Simulation summary

According to PBE, the (010) surface of PdAuSn8 in C222 (17.7 Å film) has an E_vac − EF of 4.0 eV.
At the optB88-vdW level, the (11-20) facet of AuNiSb2 in P-3m1 (film 4.2 angstroms in thickness) shows an E_vac − EF of 4.2 eV.
According to optB86b-vdW, the (001) facet of IrPtSi2 in P21/m (film 12.2 angstroms in thickness) has an E_vac − EF of 4.8 eV.
According to LDA, a 2D form of TaS2 has an E_vac − EF of 6.2 eV.
According to PW91, the (100) facet of tetragonal SnP (film 7.6 angstroms in thickness) has an E_vac − EF of 4.7 eV.
At the r2SCAN level, the (100) surface of Ni2MnGa in I4/mmm (7.5 Å film) shows an E_vac − EF of 4.4 eV.
According to PBEsol, the (11-20) facet of NbMoN2 in P-6m2 (film 5.8 angstroms in thickness) has an E_vac − EF of 4.3 eV.
According to PBE, the (001) facet of FeB-type TiSi (film 10.0 angstroms in thickness) has an E_vac − EF of 4.1 eV.
At the LDA level, the (001) facet of eta-AuSn4 in Ccce (film 6.7 angstroms in thickness) shows an E_vac − EF of 4.2 eV.
At the LDA level, the (11-20) surface of Ti in P6/mmm (11.4 Å film) shows an E_vac − EF of 4.4 eV. Experiment gives Ti (hcp, P63/mmc) a work function of 4.17 eV (298.15 K).
At the PBEsol level, the (11-20) facet of Bh CoPt in P-6m2 (film 8.0 angstroms in thickness) shows an E_vac − EF of 5.1 eV.
According to r2SCAN+rVV10, the (111) facet of L12 YIn3 (film 10.5 angstroms in thickness) has an E_vac − EF of 4.1 eV.
At the BLYP level, the (100) facet of V2RuCoSi2 in Pmn21 (film 7.4 angstroms in thickness) shows an E_vac − EF of 4.3 eV.
According to r2SCAN+rVV10, the (001) surface of ThSb in Fm-3m (9.4 Å film) has an E_vac − EF of 3.3 eV.
According to PBE, the (100) facet of Sb2POCl in P4/nmm (film 5.8 angstroms in thickness) has an E_vac − EF of 4.3 eV.
According to LDA, a sheet of RhAsI in P3m1 (2 layers) (remark: doubtful) has an E_vac − EF of 4.7 eV.
According to PBE, the (10-10) facet of C14 HfAl2 in P63/mmc (film 9.1 angstroms in thickness) has an E_vac − EF of 3.9 eV.
According to optB86b-vdW, the (110) facet of SrCu2Sb2 in P4/nmm (film 9.0 angstroms in thickness) has an E_vac − EF of 4.2 eV.
According to LDA, the (11-20) facet of AgCu in P3m1 (film 5.5 angstroms in thickness) has an E_vac − EF of 4.7 eV.
At the r2SCAN level, the (11-20) facet of ScBC in P63/mmc (film 4.4 angstroms in thickness) shows an E_vac − EF of 3.3 eV.
According to PBE, the (11-20) facet of CoVP2 in P63/mmc (film 8.2 angstroms in thickness) has an E_vac − EF of 5.0 eV.
At the MS2 level, the (001) facet of W2MoSi6 in C222 (film 6.6 angstroms in thickness) shows an E_vac − EF of 4.3 eV.
At the PBEsol level, the (101) facet of Ni2TlSe2 in I4/mmm (film 11.0 angstroms in thickness) shows an E_vac − EF of 4.9 eV.
According to r2SCAN, the (100) facet of YNi2Si2 in I4/mmm (film 3.9 angstroms in thickness) has an E_vac − EF of 4.3 eV.
At the PBEsol level, a thin film exposing the (110) face of IrAl (thickness ≈ 11 Å, Zr substituted for the outermost Al) shows an E_vac − EF of 3.9 eV.
At the PBE+D3(BJ) level, a 2D form of TlGaSeTe in P63mc (2 monolayers) shows an E_vac − EF of 4.8 eV.
According to PBE, the (100) facet of NiAl5 in Cmmm (film 7.8 angstroms in thickness) has an E_vac − EF of 4.4 eV.
At the PBE level, the (001) facet of HfNb2CN2 in Immm (film 9.4 angstroms in thickness) shows an E_vac − EF of 3.2 eV.
At the MS2 level, the (111) facet of L12 LiAu3 (film 9.2 angstroms in thickness) shows an E_vac − EF of 4.6 eV.
At the LDA level, the (111) facet of Al3Co in Pm-3m (film 10.8 angstroms in thickness) shows an E_vac − EF of 4.4 eV.
At the rev-vdW-DF2 level, the (110) facet of HfTiSi4 in F222 (film 8.5 angstroms in thickness) shows an E_vac − EF of 4.4 eV.
At the PBE level, a 2D form of TaSn2S5Se in Cm (1 monolayer) (remark: doubtful) shows an E_vac − EF of 5.7 eV.